{"formula": "TlYZnS3", "sg": "Cmcm", "xc": "r²SCAN shifted to the HSE06 gap", "absorption threshold for vertical transitions at α = 1 μm⁻¹ [eV]": 3.41, "calculated E_onset − E_g [eV]": 0.25, "absorption threshold for vertical transitions at α = 10 μm⁻¹ [eV]": 3.93, "coefficient of direct absorption for 589 nm light [per μm]": 0.00, "ideal solar cell efficiency η (thickness L = 0.5 μm, direct absorption) [%]": 1.6}
{"formula": "Au6Ga2Sb", "sg": "C2/m", "xc": "r²SCAN", "size of the Sb NMR quadrupolar coupling C_Q [MHz]": 239, "position of the highest-frequency peak in the antimony NQR spectrum [MHz]": 71.8}
{"formula": "Ca2Cu3ZnAl4", "sg": "P-4m2", "xc": "r²SCAN", "CIE 1976 lightness": 84, "color coordinate a*": 4, "b* (CIELAB color)": 7, "C*_ab": 8}
{"formula": "Sc3TiCu4", "sg": "P4/mmm", "xc": "r²SCAN", "plasma energy [eV]": 3.99, "rms band velocity at the Fermi level [×10⁵ m/s]": 4.11, "ρ·λ [×10⁻¹⁶ Ω m²]": 13.6, "ω_p,min [eV]": 2.17, "max. plasma freq. [eV]": 4.64, "product of resistivity and electron mean free path along the most favourable axis [×10⁻¹⁶ Ω m²]": 10.3}